First-principles data

| crystal | symmetry | functional | result |
|---|---|---|---|
| FeCoPt5 | R3m | EAM (force field) | volume 13.8 A^3/atom |
| Ge$_3$P$_4$ | P$\bar{4}$3m, #215 | GGA-PBEsol | polycrystalline longitudinal elastic wave velocity v$_l$ 5.355 km s⁻¹; transverse elastic wave velocity in the polycrystal 3.248 km s⁻¹; Debye characteristic temperature from elastic data 395.7 K |